Calculations on Hf2GeO2 (P-1) with r2SCAN yield an atomic volume of 14.3 Å³/atom.